First-principles data

HISS predicts that a pair made of aluminum on the gallium site and beryllium on the gallium site in wurtzite GaN (P6₃mc, No. 186) (spin-polarized, total moment 1 μB at charge state 0 and 0 μB at charge state -1) (remark: such values missed their lab check) has a vertical emission energy for radiative capture of an electron by the defect in charge state 0 of 1.88 eV and an E_opt (vertical), hole photoionization to the valence band from charge 0 of 2.18 eV.

HSE06 predicts that a vacancy of O next to a vacancy of O in HfZrO4 (Pc) (on the O site with 2 Hf + 1 Zr neighbours at a mean 2.11 Å and the O site with 2 Hf + 2 Zr neighbours at a mean 2.19 Å, net spin 0 μB at charge -2 and 1 μB at charge -3) (remark: one charge is never the lowest (negative U); the host also self-traps holes; such energies were too low in their lab check) has a vertical transition energy for radiative hole capture, initial charge state -3 of 4.51 eV.

DD-r2SCAN predicts that P on O's site in beta-Ga2O3 (C2/m) (on the O site with 4 Ga neighbours at a mean 2.01 Å, net spin 1 μB at charge +4 and 0 μB at charge +3) (remark: it has rearranged away from the named sites; one charge is never the lowest (negative U); the same atoms are lower as another defect; an unsure charge correction; such values missed their lab check) has a vertical emission energy for radiative capture of an electron by the defect in charge state +4 of 1.26 eV and a vertical excitation energy from the defect level to the CBM, initial charge state +3 of 4.63 eV.

HSE06 predicts that aluminum on the hafnium site in ferroelectric orthorhombic HfO₂ (spin-polarized, total moment 2 μB at charge state +1 and 1 μB at charge state 0) (remark: the same atoms are lower as another defect; such energies were too low in their lab check) has a vertical emission energy for radiative capture of an electron by the defect in charge state +1 of 4.28 eV and an E_opt (vertical), hole photoionization to the valence band from charge +1 of 1.81 eV.

r²SCAN predicts that interstitial Ga in zinc-blende GaP (F-43m) (net spin 0 μB at charge +3 and 1 μB at charge +2) (remark: one charge would lose its carrier to a band; such energies were too low in their lab check) has a vertical emission energy for radiative capture of an electron by the defect in charge state +3 of 1.76 eV and an E_opt (vertical), hole photoionization to the valence band from charge +3 of 0.08 eV.

HISS gives C on Si's site next to F on O's site in α-quartz SiO2 (P3221) (net spin 0 μB at charge +1 and 1 μB at charge 0, in a metastable form at charge 0) (remark: such values missed their lab check) a vertical emission energy for radiative capture of an electron by the defect in charge state +1 of 1.08 eV, a vertical excitation energy from the defect level to the CBM, initial charge state 0 of 5.86 eV, a vertical transition energy for radiative hole capture, initial charge state 0 of 3.12 eV and an E_opt (vertical), hole photoionization to the valence band from charge +1 of 7.90 eV.

HISS predicts that Co on C's site in C (Fd-3m) (net spin 1 μB at charge 0 and 2 μB at charge -1) (remark: such values missed their lab check) has a vertical emission energy for radiative capture of an electron by the defect in charge state 0 of 2.27 eV, a vertical excitation energy from the defect level to the CBM, initial charge state -1 of 2.77 eV, a vertical transition energy for radiative hole capture, initial charge state -1 of 3.25 eV and an E_opt (vertical), hole photoionization to the valence band from charge 0 of 3.75 eV.

DD-r2SCAN gives beryllium on the zirconium site in monoclinic ZrO₂ (spin-polarized, total moment 1 μB at charge state -1 and 0 μB at charge state -2) (remark: it has rearranged away from the named sites; one charge is never the lowest (negative U); such values missed their lab check) a vertical emission energy for radiative capture of an electron by the defect in charge state -1 of 3.15 eV.

DD-r2SCAN predicts that a pair made of silicon on the aluminum site and a nitrogen monovacancy in 2H-AlN (net magnetization 1 μB (q = -1), 0 μB (q = -2), metastable geometry for q = -1) (remark: one charge is never the lowest (negative U); such values missed their lab check) has a vertical emission energy for radiative capture of an electron by the defect in charge state -1 of 0.51 eV, a vertical excitation energy from the defect level to the CBM, initial charge state -2 of 2.69 eV, a vertical transition energy for radiative hole capture, initial charge state -2 of 3.96 eV and an E_opt (vertical), hole photoionization to the valence band from charge -1 of 6.14 eV.

DD-r2SCAN predicts that bismuth on the lanthanum site in hexagonal La₂O₃ (spin-polarized, total moment 1 μB at charge state -1 and 0 μB at charge state -2) (remark: one charge is never the lowest (negative U); the same atoms are lower as another defect; such values missed their lab check) has a vertical emission energy for radiative capture of an electron by the defect in charge state -1 of 0.56 eV and a vertical excitation energy from the defect level to the CBM, initial charge state -2 of 2.99 eV.

DD-r2SCAN gives nitrogen on the selenium site in 2H-WSe₂ (spin-polarized, total moment 1 μB at charge state 0 and 0 μB at charge state -1) (remark: such values missed their lab check) a vertical emission energy for radiative capture of an electron by the defect in charge state 0 of 1.05 eV, a vertical excitation energy from the defect level to the CBM, initial charge state -1 of 1.10 eV, a vertical transition energy for radiative hole capture, initial charge state -1 of 0.34 eV and an E_opt (vertical), hole photoionization to the valence band from charge 0 of 0.39 eV.

HISS predicts that osmium on the indium site in bixbyite In₂O₃ (Ia3̄, No. 206) (6-fold O-coordinated In site, mean distance 2.19 Å, total magnetic moment 2 μB for q = +3 and 3 μB for q = +2, metastable configuration for q = +2) (remark: the host also self-traps holes; such values missed their lab check) has a vertical transition energy for radiative hole capture, initial charge state +2 of 0.08 eV and an E_opt (vertical), hole photoionization to the valence band from charge +3 of 2.48 eV.

HSE06 gives a pair made of magnesium on the silicon site and a carbon self-interstitial in 4H-SiC (k-type Si site, M = 1 μB (q = +1), M = 0 μB (q = 0), metastable structure at q = +1) (remark: such energies were too low in their lab check) a vertical emission energy for radiative capture of an electron by the defect in charge state +1 of 2.54 eV and an E_opt (vertical), hole photoionization to the valence band from charge +1 of 0.60 eV.

DD-r2SCAN predicts that beryllium on the aluminum site in sapphire (Al₂O₃) (spin-polarized, total moment 1 μB at charge state 0 and 0 μB at charge state -1) (remark: such values missed their lab check) has a vertical emission energy for radiative capture of an electron by the defect in charge state 0 of 6.19 eV, a vertical excitation energy from the defect level to the CBM, initial charge state -1 of 9.45 eV, a vertical transition energy for radiative hole capture, initial charge state -1 of 0.70 eV and an E_opt (vertical), hole photoionization to the valence band from charge 0 of 3.96 eV.

HISS gives a pair made of the hydrogen interstitial and the oxygen interstitial in zinc-blende Si₀.₅Ge₀.₅ (atomically ordered alloy, net magnetization 0 μB/cell (q = +1), 1 μB/cell (q = 0), metastable structure at q = +1) (remark: one charge is never the lowest (negative U); such values missed their lab check) a vertical emission energy for radiative capture of an electron by the defect in charge state +1 of 0.15 eV, a vertical excitation energy from the defect level to the CBM, initial charge state 0 of 1.28 eV, a vertical transition energy for radiative hole capture, initial charge state 0 of 0.08 eV and an E_opt (vertical), hole photoionization to the valence band from charge +1 of 1.21 eV.

HISS gives Hg on Ti's site in tetragonal SrTiO3 (I4/mcm) (net spin 0 μB at charge 0 and 1 μB at charge -1, in a metastable form at charge 0) (remark: one charge is never the lowest (negative U); depends on the cell's size; may include a distortion of the host itself; such values missed their lab check) a vertical emission energy for radiative capture of an electron by the defect in charge state 0 of 1.25 eV, a vertical excitation energy from the defect level to the CBM, initial charge state -1 of 3.89 eV, a vertical transition energy for radiative hole capture, initial charge state -1 of 0.17 eV and an E_opt (vertical), hole photoionization to the valence band from charge 0 of 2.81 eV.